compound  symmetry  functional  computed band gap [eV]
Zr2PdP3  P-4m2, no. 115  HSE06  0.00
MgSbS2Br  C2/m, no. 12  HSE06  2.57
MgLuNO  P4/mmm  r2SCAN  1.32
MgCdS2  P3m1, no. 156  RS-DDH  3.36